r2SCAN+rVV10 predicts that NiPr2Sb2 [I-42d, no. 122] has a formation energy of -1.14 eV/atom. r2SCAN gives OsSi18W8 [I4/mmm, no. 139] a formation energy of -0.27 eV/atom. r2SCAN gives Ba5HgO66Ta24 [P321, no. 150] a formation energy of -3.12 eV/atom. r2SCAN+rVV10 gives Nb2S6Ti [P-3m1, no. 164] a formation energy of -1.32 eV/atom.